Crystal, Space group, Case, Theory, Remark, Result, observed
L21 TiFe₂Al, -, -, r2SCAN, -, energy of formation -0.28 eV per atom, -
Sr₄CdSnP₂As₂, "Pm, no. 6", -, HSE06, -, theoretical band gap 1.17 eV, -
MgRuO4, Pnc2, -, LDA, -, volume 10.1 Å³ per atom, -
Mo₂C, "P-3m1, no. 164", -, LAK, -, energy of formation -0.07 eV per atom, Mo2C (phase not stated): formation enthalpy = -10.9 kcal/mol (298 K)
HfSc₃Pd₂Au₆, "I4mm, no. 107", -, PET-OMat-S (machine-learned potential), -, volume 18.3 Å³ per atom, -
Ga2Al2N3As, P3m1, at 5 GPa, HSE06, -, lowest optical phonon at the zone centre (negative if imaginary) 51.49 cm⁻¹, -
TaWSe₃S, "Pm, no. 6", (001) plane strained biaxially by -1.5%, r2SCAN+D3(BJ), without LO-TO splitting, top optical phonon 374 cm⁻¹, -
ordered Mg₀.₄Zn₀.₆Te, "I-4m2, no. 119", uniaxial [110] strain of -0.75%, r2SCAN, -, volume 30.6 Å³ per atom, -
YRh2Al2, Fmmm, -, PBEsol+DMFT, -, largest lasting moment of a d shell in the paramagnet 0.034 μB; largest instantaneous moment of a d shell 1.132 μB; mass enhancement of the quasiparticles 1.025, -
Sc₂HfZn₆, "P6/mmm, no. 191", -, MACE-MPA-0 (machine-learned potential), -, elastic constant C44 48.88 GPa; Poisson's ratio (Hill average) 0.225; longitudinal speed of sound in a polycrystal 4.703 km/s; transverse speed of sound in a polycrystal 2.802 km/s; elastic Debye temperature 357.9 K, -
BaSrCaWO6, Cm, -, r2SCAN-L, -, volume 14.4 Å³ per atom, -
NbNiGe, "F-43m, no. 216", -, r2SCAN, -, density 7.981 g/cm³; mean distance to the nearest neighbour 2.474 Å; lattice constant a 5.715 Å; mean distance from the Ge site to its 4 nearest neighbours 2.474 Å, -
Pd₂PtAu, "P4/mmm, no. 123", -, r2SCAN, -, volume 15.6 Å³ per atom, -
CsInBr₂, "R-3m, no. 166", -, PBEsol, -, lowest optical phonon at the zone centre (negative if imaginary) 34.04 cm⁻¹; mean electronic relative permittivity 3.803; long-wavelength refractive index (mean over directions) 1.950; birefringence (extraordinary less ordinary index) -0.096, -
Mg3HgSe4, Cmmm, -, r2SCAN, -, volume 21.5 Å³ per atom, -
AgCuZnGeTe4, I-4, "+1.5% biaxial strain in the (001) plane, other dimensions held", HSE06, doubtful, theoretical band gap 0.36 eV, -